1. InAl3GaSb5 (Cm, no. 8): GW (G0W0 from r2SCAN) (remark: doubtful) extinction coefficient at 589 nm 0.210